{"formula": "tetragonal NaAgF4 (100)", "sg": "I4/mcm, #140", "case": "top layer 2 F, then NaAg", "xc": "DFT (r2SCAN)", "shift of the outer F atoms toward the vacuum, relative to the slab midplane [angstrom]": -0.06}
{"formula": "VO2(M1)", "sg": "P21/c", "case": "(001) surface, ending in 2 O over V", "xc": "DFT (r2SCAN)", "m_loc of the uppermost V sites [μB]": 0.39}
{"formula": "A-type lanthanum oxide", "case": "complex of aluminum on the lanthanum site and an oxygen-site vacancy (Al_La–V_O)", "xc": "hybrid DFT (HSE06)", "(2+/+) defect level above the top of the valence band [eV]": 3.82, "(2+/+) defect level below the bottom of the conduction band [eV]": 1.48, "(+/0) defect level above the top of the valence band [eV]": 4.39, "donor ionization energy (+/0) [eV]": 0.92, "acceptor ionization energy (0/-) [eV]": 4.77, "(0/-) defect level below the bottom of the conduction band [eV]": 0.53}
{"formula": "tetragonal SrPd2Al9 (110)", "sg": "I4_1/amd, #141", "case": "top layer half a plane of SrAl, then 2 Al", "xc": "DFT (r2SCAN)", "surface energy per unit area [J/m2]": 0.98}
{"formula": "MoPt2-type VPt2 (001)", "case": "top layer Pt, then V", "xc": "DFT (r2SCAN)", "workfunction [eV]": 5.10}
{"formula": "Ba3ZnPtO6", "sg": "R-3c", "case": "Zn on Ba's site", "xc": "r2SCAN with HSE06 band edges", "remark": "further charges may be stable", "number of unpaired electrons per defect of charge +1": 1, "number of unpaired electrons per defect of charge 0": 0.00}
{"formula": "trigonal TlScMo2O8 (10-10)", "sg": "P-3m1, #164", "case": "top layer O (out of MoO2), then MoO (out of MoO2) and 2 O", "xc": "DFT (r2SCAN)", "surface energy per unit area [J/m2]": 0.54}
{"formula": "majindeite (Mg2Mo3O8)", "case": "dysprosium on the magnesium site (Dy_Mg), 2b site (1/3, 2/3, 0.44)", "xc": "r2SCAN with HSE06 band edges", "remark": "further charges may be stable", "number of unpaired spins in the +1 charge state (4f electrons not counted)": 0.00, "number of unpaired spins in the 0 charge state (4f electrons not counted)": 1}